Computed values

compound	space group	system	theory	remark	surface formation energy [J m-2]
La2SiO5	P21/c	(10-1) surface	r2SCAN	-	0.77
GeAs	C2/m	(100) surface	r2SCAN	-	0.04
LuMo(PO4)3	R-3, rhombohedral	(0001) surface plane	r2SCAN	-	0.60
FeRuIrGe	P4/nmm, tetragonal	(101) surface plane	r2SCAN	-	1.93
Hf2ReCo	Fm-3m, cubic	(110) surface plane	r2SCAN	-	2.57
Zn12Sn5Si7N24	P1, triclinic	(-111) surface plane	r2SCAN+rVV10	may be polar	2.10
Mg3Pt5B	P63/mcm, hexagonal	(0001) surface plane	r2SCAN	perhaps lowered by a distortion	1.16
Li12PtMo5O24	P1, triclinic	(10-1) surface plane	r2SCAN	may be polar	0.44
TlLu7Ge4O20	P1	(10-2) surface	r2SCAN	-	1.00
Hf3NiPt2	Pnma	(101) surface, no spin	r2SCAN	-	2.02
Ag2ZnSiS4	Pc	(10-2) surface	r2SCAN	-	0.45
Y3W2SbO12	P2, monoclinic	(110) surface plane	r2SCAN	-	0.93
LuY4Co4Al3	Pm, monoclinic	(20-1) surface plane	r2SCAN	-	1.35
SrLa4O7	C2/m, monoclinic	(20-3) surface plane	r2SCAN	-	0.80
BaSrC3	P21/m, monoclinic	(21-2) surface plane	r2SCAN+rVV10	may be polar	0.90
CaPb2S3	Immm, orthorhombic	(150) surface plane	r2SCAN+rVV10	-	0.50